Simulation summary

CaZnAl in Pnma, orthorhombic by r²SCAN -> interband ε2 (3 eV) 11, interband ε2 (5 eV) 4.7
Tb3AlC in Pm-3m, cubic by r²SCAN -> interband ε2 (0.5 eV) 29, interband ε2 (0.75 eV) 22, interband ε2 (1 eV) 18, interband ε2 (1.25 eV) 17, interband ε2 (1.5 eV) 14, interband ε2 (2 eV) 18